Calculated properties

Within r2SCAN meta-GGA, Sn at the Σ11 (113) symmetric tilt grain boundary about [1-10] in bcc Mo (one solute per 0.99 nm² of boundary area) (remark: only its sign was checked against measurements) is found to have a ΔW_sep per solute atom (Rice-Wang), as-cleaved solute site, negative for embrittlement of -1.16 eV and a ΔW_sep (solute at its as-cleaved surface site) of -0.19 J/m^2.